DFT results

## Al$_2$FeIr$_2$MgTi$_2$ (No. 115)
r2SCAN meta-GGA results
modulus of elasticity in shear: 84.6 GPa
elastic modulus (E): 216 GPa
Poisson's ratio ν: 0.28
theoretical density: 8.86 g/cc
bulk modulus −V(∂P/∂V): 163 GPa
universal anisotropy index (5G_V/G$_R$ + K$_V$/K$_R$ − 6): 1.2

## ZrCu2Al2 (I4/mmm)
r2SCAN meta-GGA results
ΔH$_f$: -0.35 eV atom⁻¹